Computed values

With DFT (r2SCAN), we obtain for Rb4Mg4Bi3As (rubidium magnesium bismuth arsenide) (I4mm) an average electron effective mass of 0.11 m_e.
With r2SCAN+D3(BJ), we obtain for a sheet of Mo3Nb2S7Se3 (Cm) (2 ML) an average nearest-neighbour interatomic distance of 2.444 Å, a thickness between the outermost atoms of 9.494 Å and an average interlayer distance d of 6.186 Å.
With DFT (r2SCAN), we obtain for a (010)-oriented surface of V3C2 (vanadium carbide) (Cmcm) (4.6 Å thick film) an average nearest-neighbour interatomic distance of 1.930 Å, a separation of the film's two opposite outermost atomic planes of 3.685 Å and a shortest nearest-neighbor distance of 1.872 Å.
With r2SCAN+rVV10, we obtain for O incorporated on the F sublattice (O_F) (3-fold site) in NiF4 (nickel fluoride) (P-1) (1/28 substitution) a net magnetic moment of the simulation cell (spin only) of 15 μB and a maximum spin magnetic moment on a single atom of 1.822 μB.
With DFT (r2SCAN), we obtain for a sheet of O8P2W (P-3m1) (1-layer-thick film) a computed energy gap of 1.99 eV.
With DFT (r2SCAN), we obtain for YAg2GaAl (P4/nmm) a formation energy of -0.38 eV/atom.
Calculations on La2Pd4P3 (lanthanum palladium phosphide) (I-4m2) with hybrid DFT (HSE06) yield a computed energy gap of 0.00 eV.
Calculations on a neutral S vacancy in HfSnS2 (R-3m) (36-atom cell, from the pure elements) with AM05 (remark: doubtful: it includes the strain energy of another functional's geometry) yield an E_form of 3.68 eV.
Calculations on a (100)-oriented surface of Pd3Ag4 intermetallic (Immm) (7.0 Å thick film) with WC yield an electronic density of states near the Fermi level (within about 0.2 eV) of 0.484 states/eV per atom.
With DFT (PBEsol), we obtain for Mg4CuIn intermetallic (C2/c) a formation energy of -0.08 eV/atom.
Calculations on Zn incorporated on the Mg sublattice (Zn_Mg) in MgZr2N3 (magnesium zirconium nitride) (Pnma) (1/8 substitution) with r2SCAN+SOC (remark: doubtful: it includes the strain energy of another functional's geometry) yield a ΔE_sub of 2.39 eV.
Calculations on a neutral Li interstitial defect (Li_i) in MoReS3Te (Pm) (simulation box of 24 atoms) with r2SCAN+SOC yield an electronic density of states near the Fermi level (within about 0.4 eV) of 0.384 states/eV per atom.
With PET-MAD-S 1.6 (machine-learned potential), we obtain for a neutral Cd-on-Mg antisite (site 3 of 3) in Mg3CdZn2Te6 (Cm) (36-atom cell, from the pure elements) an E_form of 0.99 eV.
With DFT (r2SCAN), we obtain for Ta substituting for Y in Y2Pd6P3 (P31m) (1 in 6) a lattice parameter a of 7.190 Å, a unit cell dimension c of 4.170 Å, an average distance from the impurity site to the 15 nearest atoms of 3.148 Å and a change in cell volume per atom of -0.437 %.
Calculations on Mg substituting for Ag in Y5Rh2Ag (Fmmm) (1 in 4) with DFT (PBEsol) yield an electronic density of states near the Fermi level (within about 0.4 eV) of 0.932 states/eV per atom.
Calculations on a (10-10)-oriented surface of HfPdAs (hafnium palladium arsenide) (P-62m) (5.7 Å thick film) with rev-vdW-DF2 (remark: doubtful: it includes the strain energy of another functional's geometry) yield a γ_surf of 1.72 J/m².